When unstrained Pt0.5Ni0.5 (alloy, disordered fcc, Fm-3m) is measured, the band gap is 0 eV (a metal, no gap).
Task: estimate the HISS result for NiPt (P2/m) (+2% uniaxial deformation along [001]).
Answer: theoretical band gap 0.0 eV

Q: What does PET-OMAD-S (machine-learned potential) give for Sc3Si4Zn4 (Immm) (-3.6% uniaxial deformation along [010])?
A: The volume is 16 Å³ per atom.

Task: estimate the AM05 result for InN (P42/mnm) ((001)-plane biaxial strain: -1.5%).
Answer: energy relative to the unstrained cell 3.991 meV/atom and mean in-plane stress, positive in tension -2.429 GPa

Q: What does DFT (r2SCAN) give for a sheet of BiGeScTe4 (biaxial strain ε∥ = +1.5%)?
A: The hole mass (harmonic mean over directions) is 0.549 m_e, the energy relative to the unstrained cell is 3.184 meV/atom and the mean in-plane stress, positive in tension is 1.598 N/m.

Task: estimate the hybrid DFT (HSE06) result for Ba2PbS4Sr (P2/m).
Answer: energy of formation -1.9 eV per atom

Q: What does DFT (LDA) give for ordered Zr0.5Ti0.5Ge0.5Si1.5 (C2)?
A: The density of states within about 0.2 eV of the Fermi level is 0.348 states/eV per atom.

Q: What does DFT-PBEsol give for Al2CaTe4 (I422) ((110) in-plane biaxial strain of +3%, no out-of-plane cell relaxation)?
A: The hole mass (harmonic mean over directions) is 0.491 m_e, the energy relative to the unstrained cell is 12.59 meV/atom and the mean in-plane stress, positive in tension is 2.161 GPa.

Task: estimate the MACE-MPA-0+D3(BJ) (machine-learned potential) result for AgGaS2 (R-3m) (sheared by +2.25% between the [11-20] and [1-100] axes).
Answer: energy relative to the unstrained cell 0.892 meV/atom and shear stress 0.637 GPa

Q: What does DFT (r2SCAN) give for Au2In3Sb2 (Fmm2) (remark: doubtful: it includes the strain energy of another functional's geometry)?
A: The energy of formation is 0.0 eV per atom.

Q: What does DFT (r2SCAN) give for Se2Sn3Te4Zn3 (C2/m) (remark: doubtful: it includes the strain energy of another functional's geometry)?
A: The energy of formation is -0.3 eV per atom.

Task: estimate the PBEsol+DMFT result for InCrO2 (C2/m) (-1.5% biaxial strain in the (010) plane).
Answer: largest lasting moment of a d shell in the paramagnet 2.917 μB and largest instantaneous moment of a d shell 3.060 μB

Q: What does GFN1-xTB (tight binding) give for Pb3MgSe4 (R-3m) (+1.5% uniaxial strain along [1-100])?
A: The energy relative to the unstrained cell is 1.017 meV/atom and the uniaxial stress, positive in tension is 0.891 GPa.